Simulation summary

1. epsilon-Au3In: DFT-r2SCAN softest optical mode frequency at q = 0 (negative if unstable) 40.46 cm-1
2. MgIr2Ga [P4/mmm], -1.5% biaxial strain in the (100) plane: PET-OMAD-S (machine-learned potential) softest optical mode frequency at q = 0 (negative if unstable) 80.33 cm-1
3. Cu2CdGeSe2Te2 [C2]: SevenNet-l3i5 (machine-learned potential) softest optical mode frequency at q = 0 (negative if unstable) 43.07 cm-1
4. BNbO4 [F-43m]: DFT-PBEsol softest optical mode frequency at q = 0 (negative if unstable) 36.23 cm-1, ε∞ (isotropic average) 2.833, static refractive index n(0) averaged over directions 1.683, birefringence (ne − no) 0.000
5. Se3TaTeW [#156], +3% (0001) biaxial strain: rev-vdW-DF2 softest optical mode frequency at q = 0 (negative if unstable) 16.06 cm-1
6. Ge2SSe3Sn2 [#6]: rVV10 softest optical mode frequency at q = 0 (negative if unstable) 26.60 cm-1
7. Pt2Zr [#139]: DFT-PBEsol softest optical mode frequency at q = 0 (negative if unstable) 87.14 cm-1
8. CaLu2O6Sn [#146]: r2SCAN+D3(BJ) softest optical mode frequency at q = 0 (negative if unstable) 122.5 cm-1, ε∞ (isotropic average) 3.807, static refractive index n(0) averaged over directions 1.951, birefringence (ne − no) -0.054
9. InLiRh2 [#225]: HISS softest optical mode frequency at q = 0 (negative if unstable) 175.5 cm-1
10. monoclinic NO2, at a pressure of 2 GPa: PBEsol+D3 softest optical mode frequency at q = 0 (negative if unstable) 61.63 cm-1
11. GaInPdRu [#47]: DFT-PBEsol softest optical mode frequency at q = 0 (negative if unstable) 87.78 cm-1, electron-phonon coupling constant λ 0.437, electronic mean free path at T = 300 K 9.735 nm
12. TaW5 [Cmmm], -3.6% uniaxial strain along [001]: EAM (force field) softest optical mode frequency at q = 0 (negative if unstable) 123.6 cm-1
13. Al3CoNiRu [#99], +2% (110) biaxial strain: MACE-MPA-0 (machine-learned potential) softest optical mode frequency at q = 0 (negative if unstable) 108.4 cm-1
14. Ca2InO6Sb [#12], -0.8% (100) biaxial strain: DFT-r2SCAN softest optical mode frequency at q = 0 (negative if unstable) 62.50 cm-1, ε∞ (isotropic average) 3.850, static refractive index n(0) averaged over directions 1.962
15. Ag5F2H3 [#12]: DFT-PBEsol softest optical mode frequency at q = 0 (negative if unstable) 31.80 cm-1
16. F2INa [#194]: DFT (LDA) softest optical mode frequency at q = 0 (negative if unstable) -81.33 cm-1